Simulation summary

Calculations on Cu2CdSnTe4 (space group Aem2, orthorhombic) with HSE06 hybrid DFT yield a density of states within about 0.4 eV of the Fermi level of 0.155 states/eV per atom.
With r2SCAN meta-GGA, we obtain for Mn2C (space group P63/mmc, hexagonal) (in the Mn2N lattice) an elastic constant C33 of 854.0 GPa, an elastic constant C44 of 230.9 GPa, a Poisson's ratio (Hill average) of 0.231, a longitudinal speed of sound in a polycrystal of 9.248 km/s, a transverse speed of sound in a polycrystal of 5.468 km/s and an elastic Debye temperature of 880.7 K.
With rev-vdW-DF2, we obtain for TiPt2S5Se (space group Cm, monoclinic) (ε_[100] = +1.5%, uniaxial) an energy relative to the unstrained cell of 0.225 meV/atom and a uniaxial stress, positive in tension of 0.359 GPa.
With DFT (PBEsol), we obtain for Co4As4Te3Se (space group R3, rhombohedral) (remark: doubtful) a hole mass (harmonic mean over directions) of 0.335 m_e.
Calculations on PtCu2Al3 (space group P-3m1, trigonal) with PET-OMat-S (machine-learned potential) yield a bulk modulus of 137 GPa.
With rev-vdW-DF2, we obtain for rhombohedral sulfur (P = 1 GPa) a lowest optical phonon at the zone centre (negative if imaginary) of 111.7 cm⁻¹.
Calculations on Si2AsP (space group Amm2) with PET-MAD-S 1.6 (machine-learned potential) yield a bulk modulus of 90 GPa.
Calculations on RhCo7 (space group P-6m2) (+2.4% biaxial strain in the (11-20) plane) with DFT (PBEsol) yield a net moment of 1.54 μB per atom.
Calculations on HfAu4Cd (space group C2/m, monoclinic) with DFT (PBEsol) (remark: without LO-TO splitting) yield a top optical phonon of 158 cm⁻¹.
With PET-OMAD-S (machine-learned potential), we obtain for Cs2Rh2NiS4 (space group Cmme) (-0.8% biaxial strain in the (001) plane) a volume of 23.9 Å³ per atom.
With DFT (PBEsol), we obtain for LiGa3As2Se2 (space group P-4m2) a volume of 22.8 Å³ per atom.
Calculations on Heusler TiCo2Ge with DFT (PBEsol) yield a volume of 12.0 Å³ per atom.
With r2SCAN meta-GGA, we obtain for In2Zr2Se3S3 (space group Pm, monoclinic) a bulk modulus of 26 GPa.
With WC, we obtain for Fe5CoGa2 (space group Pbam, orthorhombic) a net moment of 1.65 μB per atom.
With PET-OMat-S+D3(BJ) (machine-learned potential), we obtain for Cd5MgTe5S (space group Cm, monoclinic) a lowest optical phonon at the zone centre (negative if imaginary) of 30.76 cm⁻¹.
With HSE06 hybrid DFT, we obtain for LiMgPt3Si (space group R3m, rhombohedral) a density of states within about 0.2 eV of the Fermi level of 0.251 states/eV per atom.